First-principles data

tetragonal intermetallic NbW<sub>2</sub>MoCo<sub>8</sub> in P-4m2, no. 115, V<sub>Co</sub><sup>0</sup> defect (site 1 of 2), vs. pure elements, 24 atoms/cell
functional: PBEsol
defect formation enthalpy ΔH<sub>f</sub>: 1.71 eV

hexagonal intermetallic Ba<sub>4</sub>Mg<sub>2</sub>RhCu in P-6m2, no. 187, Au<sub>Cu</sub> defect, 1/4 substitution
functional: mBEEF
remark: doubtful: it includes the strain energy of another functional's geometry
substitutional energy: -1.79 eV